Within r2SCAN shifted to the HSE06 gap, Ba2NbO3N in Immm is found to have a calculated onset above band gap of 0.01 eV, an onset of direct absorption at 10 per μm of 3.30 eV, a direct absorption at 589 nm of 1.4 per μm and an efficiency of an ideal solar cell 0.5 μm thick by direct absorption of 28.4 %. Within r²SCAN, FeRh3Ir12 in P4/mmm is found to have a volume of 14.0 Å³/atom. Fe2Ni in Cmcm was studied in r²SCAN, where its width of hyperbolic range equals 0.00 eV and its mean interband ε2 from 800 to 2500 nm equals 25. Sc5Mg4Ga in P4/mmm was studied in r²SCAN, where its mean Bader charge (Sc) equals 1.01 e, its mean Bader charge (Mg) equals -0.75 e and its mean Bader charge (Ga) equals -2.05 e. Within r²SCAN, Lu5Ir2 in C2/c is found to have an absorption of a small sphere in water (400 to 700 nm) of 16 μm²/μm³ and an absorption of a small sphere in water (700 to 1350 nm) of 7.2 μm²/μm³. NiPt6Ga2 in C2/m was studied in r²SCAN, where its formation energy equals -0.37 eV/atom. Within r²SCAN, YMg2Pd4Sn in R-3m is found to have a reflectance (450 nm) of 47 %, a reflectance (550 nm) of 46 %, a reflectance (633 nm) of 63 % and a reflectance (650 nm) of 64 %. Within r²SCAN, Mg14ZrNi in P-6m2 is found to have a states at the Fermi level per eV per atom of its element (Zr 4d) of 1.43 and a states at the Fermi level per eV per atom of its element (Ni 3d) of 0.47. Within r²SCAN, SrIr3Si2 in Imma is found to have a width of hyperbolic range of 0.00 eV and a mean interband ε2 from 800 to 2500 nm of 26. Within r²SCAN, Hf2Ni12P7 in P-6 is found to have a mean Bader charge (Hf) of 1.79 e, a mean Bader charge (Ni) of 0.10 e and a mean Bader charge (P) of -0.68 e. Within r2SCAN+U shifted to the HSE06 gap, AgMnO2 in C2/m is found to have a calculated onset above band gap of 0.27 eV, an onset of direct absorption at 10 per μm of 2.96 eV, a direct absorption at 589 nm of 0.00 per μm and an efficiency of an ideal solar cell 0.5 μm thick by direct absorption of 8.0 %. BaMgPd in Pnma was studied in r²SCAN, where its formation energy equals -0.49 eV/atom. Na3Y2InO6 in C2/m was studied in r²SCAN, where its hole mass (at 9° from the normal to the bc plane) equals 3.5 m_e, its hole mass (along b) equals 4.3 m_e and its hole mass (at 9° from c) equals 6.8 m_e. La4PtAl in P21/m was studied in r²SCAN, where its mean Bader charge (La) equals 0.92 e, its mean Bader charge (Pt) equals -2.08 e and its mean Bader charge (Al) equals -1.61 e. Within r²SCAN, TiVS3 in P21/m is found to have a log moment slope with log volume of 1.11 and a hydrostatic bulk modulus of 67.7 GPa. Within r²SCAN, BiAuO2 in P21/m is found to have a field gradient Vzz (Bi) of -36.8 ×10²¹ V/m², a field gradient's asymmetry (Bi) of 0.57, a quadrupole coupling size (Bi) of 375 MHz and a highest NQR line (Bi) of 60.9 MHz. Within r²SCAN, Mg5Ag4Sn in P4/mmm is found to have an electrons per atom (filled shells, Ag 4d) of 9.9, a band centre from the Fermi level (filled shells, Ag 4d) of -5.41 eV, an electrons per atom (filled shells, Sn 5s) of 1.8, a band centre from the Fermi level (filled shells, Sn 5s) of -7.24 eV, an electrons per atom (filled shells, Sn 5p) of 3.5 and a band centre from the Fermi level (filled shells, Sn 5p) of -3.11 eV. Ru2ZrGa in Fm-3m was studied in r²SCAN, where its colour CIELAB (L*) equals 77, its colour CIELAB (a*) equals -6, its colour CIELAB (b*) equals 12 and its colour CIELAB (C*) equals 13. NaBaB9O15 in R3c was studied in r²SCAN, where its energy above hull equals 0.0 meV/atom, its cohesive energy equals 6.60 eV/atom and its density equals 2.66 g/cm³. Mg4PtCu2 in R-3m was studied in r²SCAN, where its volume equals 17.1 Å³/atom. Within r2SCAN+U, CuPd3O6 in P1 is found to have a Curie Weiss temperature of 8.4 K. Within r²SCAN, SrCo2P4 in I4/mmm is found to have a site moments (Co) of 0.39 μB. V2Rh6Pt in C2/m was studied in r²SCAN, where its volume equals 13.7 Å³/atom. Within r2SCAN+rVV10, AuSn2Se in R-3m is found to have a states at the Fermi level per eV per atom of its element (Au 5d) of 0.064, a states at the Fermi level per eV per atom of its element (Sn 5s) of 0.091, a states at the Fermi level per eV per atom of its element (Sn 5p) of 0.50 and a states at the Fermi level per eV per atom of its element (Se 4p) of 0.26. TaF5 in P21/c was studied in r2SCAN+rVV10, where its cohesive energy with spin-orbit coupling equals 5.46 eV/atom. Within r²SCAN, TaNb5Ru2 in I4/mmm is found to have a plasma frequency of 5.66 eV, a rms Fermi velocity of 6.61 ×10⁵ m/s, a resistivity times mean free path of 10.9 ×10⁻¹⁶ Ω m², a lowest plasma frequency of 5.45 eV, a highest plasma frequency of 5.76 eV and a resistivity times mean free path along best axis of 10.3 ×10⁻¹⁶ Ω m². Within r²SCAN, MgPd3Pt2 in P21/m is found to have a states at the Fermi level per eV per atom of its element (Pd 4d) of 0.92 and a states at the Fermi level per eV per atom of its element (Pt 5d) of 1.01. Within r2SCAN+rVV10, BaAgCdCl6 in C2 is found to have a volume of 28.6 Å³/atom. Within r²SCAN, La2MnAl3 in R-3m is found to have a plasma frequency of 3.75 eV, a rms Fermi velocity of 4.72 ×10⁵ m/s, a resistivity times mean free path of 17.9 ×10⁻¹⁶ Ω m², a lowest plasma frequency of 3.68 eV, a highest plasma frequency of 3.78 eV and a resistivity times mean free path along best axis of 17.6 ×10⁻¹⁶ Ω m². Within r²SCAN, Ca2Pd4GaSn3 in P-4m2 (remark: metallic, and in good metals electrons carry most of the heat) is found to have a bulk over shear modulus of 5.61, a longitudinal sound speed of 3.78 km/s, a transverse sound speed of 1.43 km/s, a mean sound speed of 1.63 km/s, a Debye temperature of 174 K and a minimum lattice thermal conductivity of 0.48 W/(m K). Within r²SCAN, ZrTi3As4 in P3m1 is found to have a wavelength (dip in reflectance) of 460 nm and a reflectance (dip in reflectance) of 42 %. Cs3AcTa2O8 in P-3m1 was studied in r²SCAN, where its hole mass (in the ab plane) equals 14 m_e and its hole mass (along c) equals 4.7 m_e.